Simulation summary

Compound  Space group  Functional  E_form [eV/atom]
BiRhTe  P2_13  r²SCAN  -0.4
Ba2PtCu  P63/mmc  GGA-PBEsol  -0.4